DFT results

We ran vdW-DF-cx on Mo3NbS4Se4 (Pm, no. 6) and found that its density of states N(E) averaged over approximately EF ± 0.4 eV is 0.243 states/eV per atom.

We ran PBE+U on MnNi3K2F12 (R-3m, no. 166) and found that its atomic volume is 15.2 A^3/atom.

We ran DFT (LDA) on Cu4CsSe3 (P4/mmm, no. 123) (on the lattice of CsAu4Se3) and found that its mean distance to the closest neighbouring atom is 2.631 Å and its average distance from the Cu site to its 8 nearest neighbors is 2.712 Å.

When rutile TiO2 (P4_2/mnm, no. 136) (+1.2% uniaxial strain along [001]) is calculated with DFT-PBE, the average Poisson strain is -0.413 %.

When Heusler InMgNi2 (Fm-3m, no. 225) is calculated with MACE-MPA-0 (machine-learned potential), the modulus of rigidity (Hill average) is 42.64 GPa, the VRH Young's modulus is 112.8 GPa, the C11 is 130.1 GPa, the C12 is 94.47 GPa, the C44 is 75.51 GPa and the VRH Poisson's ratio is 0.323.

When Ba2BiNbO6 (Amm2) is calculated with DFT-PBEsol, the ΔEf is -2.50 eV per atom.

We ran rSCAN on WTaSe2Te2 (P3m1, no. 156) and found that its density of states N(E) averaged over approximately EF ± 0.2 eV is 0.481 states/eV per atom.

When ordered Mg0.5Cd0.25Zn0.25S (Cm, no. 8) is calculated with PBEsol+D3(BJ), the theoretical VBM–CBM gap is 2.44 eV.

We ran DFT (r2SCAN) on InAgO (P-42m) (remark: doubtful: it includes the strain energy of another functional's geometry) and found that its ΔEf is -0.29 eV per atom.

When NbVSe4 (P-6m2, no. 187) (on the lattice of VNbS4) is calculated with PBE+D3(BJ), the mean distance to the closest neighbouring atom is 2.489 Å and the average distance from the Se site to its 3 nearest neighbors is 2.489 Å.

When AlGaNAs (P3m1, no. 156) (+1.5% uniaxial strain along [0001]) is calculated with DFT-PBE, the theoretical VBM–CBM gap is 0.00 eV.

When CdZnSeTe (R3m) (+1.6% biaxial strain in the (0001) plane, other dimensions held) is calculated with PET-MAD-S 1.6 (machine-learned potential) (remark: without LO-TO splitting), the top zone-centre optical mode is 195 cm^-1.